Formula & Symmetry & Method & Result \\
\hline
ordered Na0.25Li0.75I & Pmn21 & r2SCAN & density 3.22 g/cc; decomposition energy (negative if stable) 22 meV per atom; atomisation energy per atom 2.75 eV atom⁻¹ \\
BiReO4 & Cmcm & r2SCAN & formation energy -1.58 eV atom⁻¹ \\